Calculated properties

At the rev-vdW-DF2 level, an ordered monolayer of the thiol C12H23F3S (R-SH → RS* + ½ H2, R = 12,12,12-trifluorododecyl) on bare Co(0001) (remark: not checked against measurements; a small difference, which magnifies errors) shows a reaction energy ΔE<sub>r</sub> per molecule inserted into the monolayer (from 3.17 to 3.81 molecules/nm², negative if downhill) of -1.9 eV and a reaction energy ΔE<sub>r</sub> per molecule inserted into the monolayer (from 3.81 to 4.76 molecules/nm², negative if downhill) of -2.9 eV.